Simulation summary

bare copper(110), full inhibitor layer of butanethiol (bound by BuSH → C4H9S* + ½ H2), grafting density 5.6 molecules/nm², 1.08 nm² simulation cell | rev-vdW-DF2//r2SCAN+rVV10 (remark: r2SCAN+rVV10 missed its lab check on layers' densities and losses) | mean energy of reaction per molecule -1.57 eV | ΔEr of re-attaching the weakest-held molecule -1.64 eV
OH-terminated m-HfO2(-111) (terminal OH: 2.3 nm⁻², bridging OH: 2.3 nm⁻²), F atom (in F4HMoO; bonded to Mo; one of 2 alike) of the adsorbed product of the step O-MoF5* + H2O → O-MoF4(OH)* + HF (earlier: MoF6 binds at O-H and loses F as HF), coverage 0.76 × 10¹⁴ cm⁻² | r2SCAN ΔSCF on r2SCAN+rVV10 geometries (remark: not checked against measurements; the product may have lower forms) | F 1s core-level shift with respect to Mo-bound F in gaseous MoF6 -2.73 eV | initial-state part of BE(F 1s) − BE(1s of Mo-bonded F in MoF6 gas) -1.50 eV | final-state effect on the F 1s core-electron binding energy shift from F bonded to Mo in gaseous MoF6 -1.23 eV
alpha-quartz SiO2 (P3221), F on O's site, net spin 1 μB at charge 0 and 0 μB at charge -1, in a metastable form at charge -1 | DFT (r2SCAN) (remark: one charge is never the lowest (negative U); such values missed their lab check) | reorganisation energy λ for q = 0, starting at the q = -1 equilibrium geometry 1.55 eV | S (q = 0, from the q = -1 geometry) 38 | effective phonon energy ħΩ in charge state 0, along the 0/-1 configuration coordinate 35 meV | reorganisation energy λ for q = -1, starting at the q = 0 equilibrium geometry 1.49 eV | S (q = -1, from the q = 0 geometry) 33 | effective phonon energy ħΩ in charge state -1, along the 0/-1 configuration coordinate 38 meV
substitutional Sb at a lattice site 0.7 Å below the stepped Ir(211) surface, Sb does not stay on-site when relaxed | RPBE on rescaled rev-vdW-DF2 geometries (remark: the same calculation in rev-vdW-DF2 missed its lab check on pure metals; metastable, as the impurity lies lower away from the site) | substitutional incorporation energy (Sb source: gaseous SbH3 minus 3/2 H2, Ir sink: crystalline Ir) -2.02 eV | energy change on moving the impurity to this site from an equivalent site 4.6 Å below the surface -2.43 eV
wolfram (Im-3m), lanthanum on a tungsten site at a coherent twin boundary (CTB) on (112) | RPBE on r2SCAN geometries (remark: not checked against measurements) | segregation energy at the site closest to the fault plane (negative = bound) -0.261 eV | segregation energy at the lowest-energy site near the fault (negative = bound) -0.710 eV
an adlayer of atomic N on Si-terminated tetragonal WSi2(112), 1.24 nm² cell | rev-vdW-DF2 | WF at 0.8 per nm² 4.65 eV | q_Bader per adsorbate (average, 0.8 nm⁻²) -1.97 e | WF at 2.4 per nm² 4.68 eV | q_Bader per adsorbate (average, 2.4 nm⁻²) -1.99 e
β-Si3N4(0001) with 6.0 OH and 6.0 NH per nm², reaction O-H* + HfCl4 → O-HfCl3* + HCl, 1.50 nm² cell, gas at 10 Pa | transition-state theory on ωB97M-V//r2SCAN+rVV10 (remark: r2SCAN+rVV10 missed its lab check on sticking probabilities; a lower path may exist; includes a surface proton's move; the slab has a lower form) | Arrhenius activation energy of the reaction from the adsorbed state at 250 °C 1.59 eV | log10 of the first-order rate constant for reaction of the adsorbed species, in s⁻¹, at 250 °C -3.0
bare ruthenium(0001), reaction HfCp(NMe2)3 → Hf(C5H5)(NMe2)2* + NMe2* (HfCp(NMe2)3 = (cyclopentadienyl)tris(dimethylamido)hafnium) at a full inhibitor layer of N,N-dimethylaniline (bound by PhNMe2 → C8H10N* + ½ H2; 1.9 per nm²), 1.57 nm² supercell, gas pressure 10 Pa | transition-state theory on r2SCAN+rVV10 (remark: not checked against measurements; from a constrained structure, not a true saddle; the inhibitors move aside, over an unknown barrier; with estimated vibrations) | log10 of the first-order pre-exponential factor for reaction of the adsorbed species in s⁻¹ at 250 °C 8.4 | log10 of the first-order rate constant for reaction of the adsorbed species, in s⁻¹, at 250 °C -19.2
aqueous [Sn(NH2OH)(OH)4(H2O)], distorted octahedral, singlet, ligand bound by 1 amine N, protonated at O on N; ligand, in any protonation state: hydroxylamine | B3LYP-D4/C-PCM with no outer waters | O–H bond length of the H with the most positive partial charge 0.973 Å | zero-point energy correction 314.4 kJ mol⁻¹ | Sn coordination number 6
C segregated to the coincidence interface between Rh(111) and N-terminated wurtzite AlN(000-1), one impurity atom per 0.75 nm², near-coincidence match of 4:3 surface cells, in-plane rotation 30°, misfit accommodated by straining AlN -0.1% and -0.1% | DFT-PBEsol (remark: the same calculation in r2SCAN missed its lab check; an idealized interface, with no sites tried inside the AlN) | Rice-Wang change in work of separation per solute atom, solute on the Rh fracture surface (negative if embrittling) -0.37 eV
Mo(HBr)N* dissociation to MoN* + HBr* on β-Mo2N(001) (Mo/N termination) | harmonic transition-state theory on optB88-vdW//rev-vdW-DF2 (remark: the same calculation in rev-vdW-DF2 missed its lab check on barriers) | log10 k_fwd (s⁻¹) at 200 °C 10.4 | log10 k_fwd (s⁻¹) at 300 °C 10.8 | log10 k_fwd (s⁻¹) at 400 °C 11.0 | log10 of the backward rate constant in site⁻¹ s⁻¹ at 300 °C and unit coverages 12.3
aqueous oxidation of the Ge-Si bond of GeH-Si at a corner of a ten-atom cage cut from silicon and capped with H, as on a (111) face, with Si elsewhere (a cluster model of SiGe) by H2O2, 3 additional explicit water molecules, 1 M etchant, single-step oxidation, alternative to the lowest pathway found | LC-ωPBE-D3(BJ)/SMD//B3LYP-D4 (remark: this method missed its lab check; ωB97M-V's barriers for Ge and SiGe are far above those from measured etch rates) | activation free energy at 25 °C (largest rise from the reactants or any earlier minimum) 162.1 kJ mol⁻¹
CHCCHCHCC adsorbed on Mo(111) | rev-vdW-DF2 | nearest surface Mo distance from adsorbate C 2.17 Å | longest carbon-carbon bond length in the adsorbate 1.48 Å | longest C-H bond length in the adsorbate 1.13 Å
amorphous Ga-Zn mixed oxide with a molar Ga-to-Zn ratio of 1:1, Ga atom (neighbours O at 1.83, 1.86 and 1.92 Å; nearest metal Zn at 2.84 Å; 1.91 Å from the defect) with the most spin in its sphere at an O vacancy holding one H (charge 0; as H on metal; the missing O was bonded to 2 Ga and 1 Zn; nearest metals Zn at 1.8 Å, Ga at 1.9 Å, Ga at 2.1 Å, Zn at 3.4 Å and Ga at 3.5 Å) | HSE06 on r2SCAN geometries (remark: not checked against measurements; a learned potential made the glass; this method's Ga and In couplings were 30 to 70% too small in two measured radicals; the isotropic part lacks core polarization; this form is never the stable one in HSE06) | Fermi contact term of the ⁶⁹Ga nucleus 2653 MHz | principal ⁶⁹Ga hyperfine coupling constant of smallest magnitude 2571 MHz | intermediate-magnitude principal component of the gallium-69 hyperfine interaction 2573 MHz | principal ⁶⁹Ga hyperfine coupling constant of largest magnitude 2817 MHz
BN (F-43m), Sn on B's site, charge +1, no free-carrier scattering, 1e20 defects/cm³, 300 K, relaxation-time approximation | PBEsol (partly with r2SCAN force constants) + T-matrix and Boltzmann transport (remark: the same calculation in r2SCAN missed its lab check on dopants that give free carriers; the defect's scattering is probably a little low; from a small supercell, whose images affect the defect strongly) | frequency up to which the spectral thermal conductivity integrates to 50% of κ_lat 12 THz | Λph at 50% cumulative κph 82 nm
amorphous In-Zn mixed oxide with a molar In-to-Zn ratio of 1:5, O atom (neighbours Zn at 1.97 Å (which has 4 O), In at 2.13 Å (4 O), Zn at 2.23 Å (5 O), In at 2.23 Å (4 O); 2.23 Å from the defect) at an O vacancy (charge +1; the missing O was bonded to 3 In; nearest metals In at 2.0 Å, In at 2.0 Å, In at 2.2 Å, Zn at 3.2 Å and Zn at 3.2 Å) | LAK on r2SCAN geometries (remark: not checked against measurements; a learned potential made the glass; it may ionize in a larger cell; this form is never the stable one in HSE06) | oxygen-17 isotropic hyperfine coupling (HFC) -61.7 MHz | smallest-magnitude ¹⁷O A-tensor principal component -50.2 MHz | intermediate-magnitude principal component of the oxygen-17 hyperfine interaction -50.9 MHz | oxygen-17 principal hyperfine parameter A of largest magnitude -84.0 MHz
wurtzite GaN (P63mc), Cu on Ga's site, charge -1, 1 unpaired electron, no free-carrier scattering, 1e20 defects/cm³, averaged over directions | PBEsol (partly with r2SCAN force constants) + T-matrix and Boltzmann transport (remark: the same calculation in r2SCAN missed its lab check on dopants that give free carriers; the defect's scattering is probably a little low; leaves out scattering by the defect's spin or reorientation; sensitive to a small gap between the defect's levels) | LTC at 300 K with a 20 nm boundary MFP 15.6 W/(m·K) | LTC at 300 K with a 100 nm boundary MFP 31.7 W/(m·K) | LTC at 300 K with a 1000 nm boundary MFP 47.0 W/(m·K)
wurtzite AlN (P63mc), Hf on Al's site next to a vacancy of Al, in its lowest form at each charge | DFT (r2SCAN) (remark: not checked against measurements) | Ω_rel at q = 0 9.5 Å3 | strain derivative of the formation energy in charge state 0 under tensile biaxial strain in the (001) plane -335 meV/% | lowest slope of formation energy vs. tensile strain among defect orientations, uniaxial stress along [100], charge 0 -125 meV/% | dE_f/dε for uniaxial stress ∥ [100] (ε > 0 in tension, q = 0, max. over orientations) -117 meV/%
the gas-phase dissociation RuCl2(NH2)⁻ → RuCl(NH2) + Cl⁻ | ωB97M-V//ωB97X-D3(BJ) (remark: not checked against measurements) | ΔE of dissociation at 0 K 2.15 eV
V_N near the Si3N4/Al0.25Ga0.75N interface on the polar faces of Al0.25Ga0.75N, Al0.25Ga0.75N side of interface 2, the N-face (000-1) of Al0.25Ga0.75N facing Si3N4, 5.8 Å in, 2 Al and 2 Ga neighbours | hybrid DFT (HSE06) (remark: one site in one model) | M_tot (spin) for charge state 0 1 μ_B | shortest Al-Ga distance across the vacancy in charge state 0 2.89 Å | largest Hirshfeld atomic magnetic moment, on Ga, in charge state 0 0.22 μ_B
adsorbate-free Si(100) with buckled Si-Si dimers in a p(2×2) arrangement, Si atom (in Cl5Si2; bonded to 2 Cl and Si, and to Si of the surface) of reacted Si2Cl6 (split into Cl5Si2 (on Si) and Cl (on Si)), coverage 0.85 × 10¹⁴ cm⁻² | r2SCAN on r2SCAN+rVV10 geometries (remark: other products may be lower) | net Bader charge of the silicon atom in the ground state 1.31 e | final-state partial charge on Si from Bader analysis, including the charge of the core hole 0.35 e | increase in the adsorbate's Bader electron population with the core hole (an overestimate of the charge transfer) 0.61
Ca3Ag8 (Im-3m), r2SCAN-relaxed structure | PBEsol + Boltzmann transport with a constant relaxation time (remark: the same calculation in r2SCAN missed its lab check on Hall coefficients for a constant mean free path) | ordinary Hall coefficient R0 in the weak-field limit at 295 K (negative for electron-like carriers) -4.57 ×10⁻¹⁰ m³/C
amorphous InGaZnO4 (cooled at 3 K/ps), O atom (bonded to 3 In and 1 Ga; 3.23 Å from the defect) at an O vacancy (charge 0; the missing O was bonded to 2 In and 1 Ga; nearest metals Ga at 1.6 Å, In at 1.8 Å, In at 2.4 Å, Ga at 3.3 Å and Zn at 3.4 Å) | LAK on r2SCAN geometries (remark: such values missed their lab check; a learned potential made the glass) | C_Q(¹⁷O) 3.99 MHz
gaseous AlH2(NEtMe)⁺, doublet, cation of: (ethylmethylamido)dihydridoaluminium | ωB97X-D3(BJ) | E_ZPE 3.344 eV
free-standing Hf0.5Zr0.5O2 slab (parent phase: polar orthorhombic Pca21, orientation: (010), cation layers: 6), polar axis: c, ordering: alternate Hf and Zr planes, adsorbate loading per face: 2 HF per 27 Å² | r2SCAN+rVV10 (remark: not checked against measurements; sensitive to the arrangement of H) | magnitude of the vacuum potential step across the slab 0.00 eV | IP − IP_bare (each from the bulk valence band edge and averaged over both faces) 0.21 eV
polar o-Hf0.5Zr0.5O2 co-doped with cation-site Gd (6.25%) and anion-site F (3.12%), zero stress, single Hf15Zr15Gd2O62F2 SQS, single domain, axis 1 ∥ long axis, axis 3 ∥ P (fluorite reference) | r2SCAN+rVV10 (remark: not checked against measurements) | piezoelectric constant e33 -1.52 C m⁻² | piezoelectric constant e31 -1.54 C m⁻² | piezoelectric constant e32 -1.62 C m⁻² | piezoelectric constant e15 -0.24 C m⁻² | piezoelectric constant e24 0.68 C m⁻²
an isolated pair of neutral Co and Ag atoms, lowest electronic state found, the interaction energy over the bare nuclei's repulsion | scalar-relativistic r2SCAN (remark: not checked against measurements) | screening function of the repulsive pair potential at 0.7 Å 0.0221 | screening function of the repulsive pair potential at 0.8 Å 0.0148 | screening function of the repulsive pair potential at 0.9 Å 0.0103
otherwise clean Si(001)-2×1, with its top three layers of Ge, reaction H* + H* → H2(g) (recombinative desorption) at neighbouring atoms of two dimers in one row (Ge-H and Ge-H), cell cross-section 2.36 nm² parallel to the surface | r2SCAN+rVV10 | change in activation barrier due to zero-point energy -0.07 eV
the gas-phase dissociative electron attachment e⁻ + Sb(NH2) → Sb + NH2⁻ | B2GP-PLYP-D3(BJ)//ωB97X-D3(BJ) (remark: not checked against measurements; a ground state's spin is unsure) | thermodynamic threshold (T = 0 K) 1.68 eV
4H-carborundum, Ag(i), under the most favourable growth conditions for the dopant, Δμ_Ag = 0 eV relative to the elemental phase | r2SCAN with HSE06 band edges (remark: a lower state may be missing; an unsure finite-size correction; not checked against measurements) | E_form at the VBM (q = +3) 8.52 eV
the reaction CH3* → CH2* + H* on Si-terminated hexagonal MoSi2(10-11) | rev-vdW-DF2 (remark: this method missed its lab check) | ETS − EIS, with the adsorbed reactant as initial state 0.87 eV
amorphous In2O3 (a-In2O3), In atom (bonded to 6 O; 3.25 Å from the defect) at interstitial H (charge +1; as a hydroxyl; nearest metals In at 2.6 Å, In at 2.6 Å, In at 2.9 Å, In at 3.0 Å and In at 3.2 Å) | DFT (r2SCAN) (remark: not checked against measurements; a learned potential made the glass; without the cell's charged background, about 0.2 eV higher per unit of positive charge; with the core hole its sign may differ) | initial-state indium 1s core-electron binding energy minus its mean value in the film without defects -0.09 eV | initial-state indium 1s core-electron binding energy minus that of the same atom without the defect 0.11 eV